According to r2SCAN, Bi2CdO4 (I4_1/amd, no. 141) has a theoretical SOC-corrected minimum direct gap of 3.27 eV. According to r2SCAN, CaAg2TeS4 (Imma, no. 74) has an ε″ (interband, 3 eV) of 13 and an ε″ (interband, 5 eV) of 4.5. According to r2SCAN, HgPdF5 (C2/c) has a mean atomic volume of 15 Å³/atom. At the r2SCAN level, Ti5Au2Al (I4/mmm, no. 139) shows a nearest-neighbour Ti–Au distance of 2.81 angstrom, a nearest-neighbour Ti–Al distance of 2.87 angstrom and a smallest titanium–titanium separation d_min of 2.87 angstrom. At the r2SCAN level, Cr2PdAu6 (C2/m, no. 12) shows a ρλ figure of merit along the worst transport axis of 24.1 ×10⁻¹⁶ Ω m². According to r2SCAN, La3Mg2TaO9 (P2_1/c, no. 14) has an E above hull of 0.0 meV/atom, a cohesive energy (E_coh) of 6.72 eV per atom, a D_calc of 6.89 g/cm3 and a ΔHf (incl. SOC) of -3.468 eV per atom. At the r2SCAN level, B2 ScCd (Pm-3m) shows a single-crystal elastic constant C11 of 94.9 GPa, a single-crystal elastic constant C12 of 62.9 GPa and a single-crystal elastic constant C44 of 63.4 GPa. At the r2SCAN level, La2Rh2Si (C2/c, no. 15) shows a per-atom electron population of the occupied Si(3p) states of 2.7 and a DOS-weighted average of E − EF over occupied Si 3p states of -3.16 eV. According to r2SCAN+rVV10, Ba3SnAs3 (Pnma, no. 62) has a mean Bader charge on barium atoms of 1.31 e, a mean Bader charge on tin atoms of 0.37 e and a mean Bader charge on arsenic atoms of -1.43 e. At the r2SCAN level, AlVO4 (P63mc) shows an n-type DOS effective mass of 7.1 mₑ, a 300 K effective density of conduction-band states NC of 4.8e+20 per cm³, an energy of the next conduction band above the lowest one of 0.07 eV, an effective hole mass of 2.4 mₑ, a hole density-of-states effective mass of 11 mₑ and a 300 K effective density of valence-band states NV of 9.5e+20 per cm³. According to r2SCAN+rVV10, TaWS4 (Amm2, no. 38) has an ε″ (interband, 0.5 eV) of 26, an ε″ (interband, 0.75 eV) of 9.3, an ε″ (interband, 1 eV) of 4.3, an ε″ (interband, 1.25 eV) of 1.1, an ε″ (interband, 1.5 eV) of 0.51 and an ε″ (interband, 2 eV) of 0.51. According to r2SCAN, Cu5Au2Al2 (C2/m, no. 12) has a ρλ figure of merit along the worst transport axis of 16.1 ×10⁻¹⁶ Ω m². According to r2SCAN, BaPdAg2In4 (R-3m, no. 166) has a reflectance at 450 nm of 55 %, a reflectance at 550 nm of 59 %, a reflectance at 633 nm of 61 % and a reflectance at 650 nm of 60 %. At the r2SCAN level, Au2ZnSb (C2/m, no. 12) shows a per-atom electron population of the occupied Sb(5p) states of 3.5 and a DOS-weighted average of E − EF over occupied Sb 5p states of -3.51 eV. According to r2SCAN, Dy2FeC4 (Ibam, no. 72) (remark: 4f moments left out) has a logarithmic volume derivative of the magnetic moment of 3.49 and a bulk modulus (K) of 153 GPa. At the r2SCAN level, K2ZnCr2O8·2H2O (C2/c, no. 15) shows an E above hull of 0.0 meV/atom, a cohesive energy (E_coh) of 4.22 eV per atom and a D_calc of 2.96 g/cm3. According to r2SCAN+rVV10, IrNb4Se10 (P-1, no. 2) has a mean Bader charge on iridium atoms of 0.15 e, a mean Bader charge on niobium atoms of 1.60 e and a mean Bader charge on selenium atoms of -0.66 e. At the r2SCAN level, Ca3Au7Sn2Ge2 (Imm2) shows an electric field gradient Vzz at Sn of 11.1 ×10²¹ V/m², an asymmetry parameter η of the Sn EFG tensor of 0.70, an electric field gradient Vzz at Ge of -3.63 ×10²¹ V/m², an asymmetry parameter η of the Ge EFG tensor of 0.83, a Ge quadrupolar coupling magnitude of 17.2 MHz and a max. NQR freq. (Ge) of 2.70 MHz. At the r2SCAN level, Nb2Rh2GaSb (I-42d, no. 122) shows an E_f of -0.6 eV per atom. At the r2SCAN level, NiRh2PtAl4 (R-3m, no. 166) shows a nearest-neighbour Ni–Al distance of 2.50 angstrom, a nearest-neighbour Rh–Al distance of 2.53 angstrom and a nearest-neighbour Pt–Al distance of 2.61 angstrom. According to r2SCAN+U, CsW2O6 (I4_1/amd, no. 141) has a free-carrier plasma frequency of 0.39 eV, a r.m.s. Fermi speed of 1.23 ×10⁵ m/s, a λ × ρ0 of 475 ×10⁻¹⁶ Ω m², an ωp,min of 0.30 eV, an ωp,max of 0.42 eV and a figure of merit ρλ along the optimal transport axis of 377 ×10⁻¹⁶ Ω m². At the r2SCAN+rVV10 level, Tl2InSn2Cl7 (Imm2, no. 44) shows an E_f of -1.1 eV per atom. At the r2SCAN level, SrNiPtGe2 (I-4m2, no. 119) shows an ε″ (interband, 0.5 eV) of 52, an ε″ (interband, 0.75 eV) of 30, an ε″ (interband, 1 eV) of 13, an ε″ (interband, 1.25 eV) of 9.5, an ε″ (interband, 1.5 eV) of 8.7 and an ε″ (interband, 2 eV) of 8.2. According to r2SCAN shifted to the HSE06 gap, Rb4ZnF6 (R-3c, no. 167) has a long-wavelength refractive index of 1.45, a high-frequency dielectric constant of 2.10, a refractive index at 589 nm of 1.46, a birefringence Δn at long wavelengths of 0.003, an optical birefringence at 589 nm of 0.003 and a νd of 97.